1. 2×2 Al adatom structure of clean AlN(000-1), neutral B atom on Al's site, 1.00 nm² cell: ωB97M-V//r²SCAN+rVV10 (remark: r2SCAN+rVV10 missed its lab check) E_seg (layer 6 → adatom site), negative if favorable -1.65 eV, E_seg(6→2), negative = favourable -0.91 eV, energy change on moving the atom from the sixth to the fourth layer -0.13 eV
2. H-covered AlN(0001)-2×2 with N adatoms, neutral Sb atom on N's site, 1.00 nm² cell: HSE06-D3(BJ)//r²SCAN+rVV10 (remark: r2SCAN+rVV10 missed its lab check; includes a rearrangement of the surface) segregation energy from the sixth atomic layer to an adatom's place (negative if favourable) -7.23 eV, segregation energy from the sixth atomic layer to the second atomic layer (negative if favourable) -7.38 eV, segregation energy from the sixth atomic layer to the fourth atomic layer (negative if favourable) -0.73 eV